{"compound": "Nb3Mn8Ga", "space_group": "R3m", "method": "r²SCAN", "principal component of the electric field gradient at the gallium site [×10²¹ V/m²]": -2.28, "quadrupole asymmetry parameter for gallium": 0.63, "abs(CQ) for Ga [MHz]": 9.42, "highest NQR transition frequency for Ga [MHz]": 5.02}
{"compound": "CaAs2O6", "space_group": "C2/c", "method": "r²SCAN", "mean Bader effective charge QB of Ca [e]": 1.70, "mean Bader effective charge QB of As [e]": 2.83, "mean Bader effective charge QB of O [e]": -1.23}
{"compound": "intermetallic Ti4Mn3Ga", "space_group": "#47", "method": "r²SCAN", "number of 4p electrons per gallium atom in filled states": 2.7, "band center ε_4p − EF of occupied Ga states [eV]": -2.81}
{"compound": "intermetallic Sr3Ir2Zn4", "space_group": "#12", "method": "r²SCAN", "mean Bader effective charge QB of Sr [e]": 1.34, "mean Bader effective charge QB of Ir [e]": -1.55, "mean Bader effective charge QB of Zn [e]": -0.23}
{"compound": "PaPdCu4", "space_group": "F-43m", "method": "r²SCAN", "V/N [A^3/atom]": 14}
{"compound": "Zr7P4", "space_group": "C2/m", "method": "r²SCAN", "remark": "metallic, and in good metals electrons carry most of the heat", "electronic thermal conductivity at room temperature from the Wiedemann–Franz law (PBEsol) [W/m·K]": 6.7, "Pugh's ductility index (B/G)": 2.07, "longitudinal sound velocity [km/s]": 6.20, "transverse elastic wave velocity vt [km/s]": 3.36, "mean sound velocity vm [km/s]": 3.75, "ΘD [K]": 421, "minimum lattice thermal conductivity [W/m·K]": 1.0}
{"compound": "intermetallic WFePd4", "space_group": "#123", "method": "r²SCAN", "plasma frequency [eV]": 5.38, "root mean square (RMS) electron velocity on the Fermi surface [×10⁵ m/s]": 5.33, "bulk resistivity × electron mean free path [×10⁻¹⁶ Ω m²]": 9.80, "minimum unscreened plasma frequency [eV]": 2.15, "Drude plasma energy (maximum over directions) [eV]": 6.41, "resistivity scaling figure of merit ρλ for the best axis [×10⁻¹⁶ Ω m²]": 6.96}
{"compound": "sodium chromium oxide (Na4CrO5)", "space_group": "#79", "method": "r²SCAN", "computed minimum direct band gap [eV]": 1.40}